Computed values

Formula & Space group & System & Theory & Remark & Residual resistivity ρ0 [uOhm cm] & Concentration-normalised residual resistivity of the defects [μΩ cm per % of sites] \\
\hline
Co & P63/mmc, hexagonal & P randomly substituted for Co, 6.2 per 100 host sites, ferromagnetic initial configuration, static lattice, directionally averaged, two-current model & PBEsol + Kubo-Greenwood & not checked against measurements; spin mixing could raise it; functionals differ widely on it & 44.9 & 7.2 \\